First-principles data

Ca3Pd2Ag(001) surface in P4/mmm (terminated by a half layer of Ag, with Ca beneath) was studied in r²SCAN, where its tensile surface stress averaged over directions equals 0.5 N/m.
A H interstitial defect in trigonal K2GeF6 was studied in DD-RSH-CAM, where its transition level above valence band (+1/-1) equals 9.63 eV and its transition level below conduction band (+1/-1) equals 3.84 eV.